RPBE predicts that Sn3C2Ge in P63mc (+1.5% biaxial strain in the (11-20) plane) has an electronic DOS in a window of about ±0.4 eV centered on the Fermi energy of 0.206 states/eV per atom.

PBE gives Pb2HfTiO6 in P4mm (remark: doubtful) an elastic constant C33 of 87.17 GPa, a Poisson's ratio from the Hill-averaged bulk and shear moduli of 0.308 and a polycrystalline longitudinal elastic wave velocity vl of 4.244 km s⁻¹.

MACE-MPA-0 (machine-learned potential) predicts that ordered Ba0.5Ca0.5HfO3 in P4mm (P4mm order with 67% unlike pairs) has an enthalpy of formation of -3.48 eV/atom.

LDA predicts that GeSi5 in Imm2 (at 4 GPa) (remark: without LO-TO splitting) has a highest-frequency Γ mode without LO–TO splitting of 533 1/cm.

GW (G0W0 from PBE) gives MgZnPI in P3m1 a calculated min. direct gap of 1.946 eV.

GFN1-xTB (tight binding) predicts that Bi2Te3 in R-3m (+1.5% biaxial strain in the (0001) plane, other dimensions held) has an energy relative to the unstrained structure of 5.255 meV/atom and a mean in-plane normal stress in the tension-positive convention of 1.732 GPa.

PET-OMat-S (machine-learned potential) predicts that Fe3Pt3Pd2Ni4 in Pmm2 (remark: without LO-TO splitting) has a highest-frequency Γ mode without LO–TO splitting of 253 1/cm.

r2SCAN gives palmierite-type Sr3P2O8 (+2% uniaxial strain along [11-20]) a direction-averaged hole mass mh (harmonic mean) of 2.131 m_e, an energy relative to the unstrained structure of 1.714 meV/atom and an applied uniaxial stress (σ > 0 for tension) of 2.276 GPa.

PBE gives ordered Al1.5Ga1.5N2As in Amm2 (at 5 GPa) an electronic DOS in a window of about ±0.4 eV centered on the Fermi energy of 0.212 states/eV per atom.

GFN1-xTB (tight binding) predicts that zinc-blende SiGe in F-43m has a cell volume per atom of 23.1 A^3/atom.

PBEsol predicts that HfZrC2 in R-3m (-1.5% biaxial strain in the (0001) plane) has a cell volume per atom of 12.2 A^3/atom.

MACE-MPA-0+D3(BJ) (machine-learned potential) predicts that Ba2MnMoO6 in Fm-3m (+4.5% biaxial strain in the (001) plane) has an energy relative to the unstrained structure of 28.40 meV/atom and a mean in-plane normal stress in the tension-positive convention of 6.871 GPa.

WC gives willemite-II silicon nitride (remark: doubtful: it includes the strain energy of another functional's geometry) an enthalpy of formation of -1.15 eV/atom. When Si3N4 (β, P63) is measured, the formation enthalpy is -827.8 kJ/mol, or -1.226 eV/atom.

PBE+D4 gives B1 sodium fluoride a B0 of 48 GPa. Measurements on it find a bulk modulus of 48.53 GPa (rock salt, 295 K, adiabatic, from single-crystal constants, ultrasonic pulse).

PBE predicts that CuBiOTe in P4/nmm (-1.5% uniaxial strain along [001]) has a calculated band-gap energy of 0.00 eV. Measurements on unstrained CuBiOTe (P4/nmm) find an optical gap of 0.4 eV (optical absorption).

PBE gives ordered W0.5Mo0.5SeTe in P3m1 a direction-averaged hole mass mh (harmonic mean) of 1.042 m_e.